Calculated properties

Q: What does DFT-r2SCAN give for TaMo₃Ni₂Co₂ (Fmm2, no. 42)?
A: The ρ is 11.20 g/cm³, the mean nearest-neighbour (NN) spacing is 2.592 Å, the unit-cell edge length a is 5.287 Å, the lattice parameter b is 7.472 Å, the c is 10.57 Å and the mean bond length between the Ni site and its 12 nearest neighbours is 2.650 Å.

Task: estimate the DFT-r2SCAN result for Sc5C3N (P63mc).
Answer: ρ 3.237 g/cm³, mean nearest-neighbour (NN) spacing 2.142 Å, unit-cell edge length a 3.749 Å and c 23.17 Å

Task: estimate the DFT-r2SCAN result for Pt₁₀FeNi (P2/m, no. 10) (remark: not the ground state).
Answer: ρ 18.98 g/cm³, mean nearest-neighbour (NN) spacing 2.660 Å, unit-cell edge length a 5.423 Å, lattice parameter b 4.704 Å, c 7.213 Å and lattice angle β of the conventional cell 100.9 °

Task: estimate the DFT-r2SCAN result for Ag4S3 (I41/amd).
Answer: ρ 5.174 g/cm³, mean nearest-neighbour (NN) spacing 2.385 Å, unit-cell edge length a 7.265 Å, c 12.83 Å and average first-shell bond length around the Ag site 2.424 Å